Compound; Case; Theory; Remark; Open-circuit longitudinal sound velocity along the c axis [km s⁻¹]
wurtzite Zn0.67Mg0.33O with In on 8.33% of the cation sites and compensating vacancies on 4.17% of the cation sites; stress-free, one quasi-random Zn26Mg16In4O48 cell; r2SCAN+rVV10; not checked against measurements; 5.75
Mg-Ta co-doped wurtzite AlN with 25% Mg and 12.5% Ta on the cation sites; (0001) film, in-plane biaxial strain -3%, a single quasi-random Al30Mg12Ta6N48 configuration; LDA; not checked against measurements; 8.36
wurtzite Al0.75Sc0.25N in which Hf replaces 4.17% of the cations and C replaces 4.17% of the anions; zero external stress, random alloy modelled by one Al34Sc12Hf2C2N46 SQS; r2SCAN+rVV10; -; 8.62
GaN (wurtzite), Y content 33.3% of cation sites; zero external stress, random alloy modelled by one Ga32Y16N48 SQS; r2SCAN+rVV10; not checked against measurements; 6.54
wurtzite ZnO with Na on 4.17% of the cation sites and Al on 4.17% of the cation sites; stress-free, one quasi-random Zn44Na2Al2O48 cell; PBEsol; not checked against measurements; 6.36
GaN (wurtzite), La content 33.3% of cation sites; (0001) film, in-plane biaxial strain -2%, a single quasi-random Ga32La16N48 configuration; LDA; not checked against measurements; 5.98
AlN (wurtzite), Y content 8.33% of cation sites; (0001) film, in-plane biaxial strain -2%, a single quasi-random Al44Y4N48 configuration; r2SCAN; not checked against measurements; 10.44
Ca-Ti co-doped wurtzite Al0.67Sc0.33N with 2.08% Ca and 2.08% Ti on the cation sites; zero external stress, random alloy modelled by one Al30Sc16TiCaN48 SQS; LDA; -; 8.37
Na-Ga co-doped wurtzite ZnO with 16.7% Na and 16.7% Ga on the cation sites; zero external stress, random alloy modelled by one Zn32Na8Ga8O48 SQS; r2SCAN+rVV10; not checked against measurements; 5.98
GaN (wurtzite), Gd content 8.33% of cation sites; zero external stress, random alloy modelled by one Ga44Gd4N48 SQS; PBEsol; not checked against measurements; 7.15
wurtzite AlN; (0001) film at 0% biaxial strain; LDA; not checked against measurements; 10.99
Al0.83Sc0.17N (wurtzite), In content 12.5% of cation sites; zero external stress, random alloy modelled by one Al34Sc8In6N48 SQS; PBEsol; -; 8.59
Ca-Nb co-doped wurtzite GaN with 4.17% Ca and 2.08% Nb on the cation sites; zero external stress, random alloy modelled by one Ga45Ca2NbN48 SQS; r2SCAN; not checked against measurements; 7.79
Al0.67Sc0.33N (wurtzite), In content 2.08% of cation sites; zero external stress, random alloy modelled by one Al31Sc16InN48 SQS; LDA; -; 8.40
Zn-Ti co-doped wurtzite AlN with 8.33% Zn and 8.33% Ti on the cation sites; zero external stress, random alloy modelled by one Al40Zn4Ti4N48 SQS; r2SCAN+rVV10; -; 10.03
AlN (wurtzite), La content 16.7% of cation sites; zero external stress, random alloy modelled by one Al40La8N48 SQS; r2SCAN; -; 8.74